{"formula": "interstitial H near the Al2O3/InAs(001) interface, the InAs being In-terminated", "case": "4.5 Å into the amorphous Al2O3 from interface 2, the lower cation-terminated (001) face of InAs against Al2O3, bonded to 1 O at charge +1, bonded to 2 Al at charge -1", "xc": "r2SCAN meta-GGA", "remark": "one site in one model; shallow levels aren't counted; includes a wider rearrangement of the stack", "stable charge across the gap of InAs [e]": 1}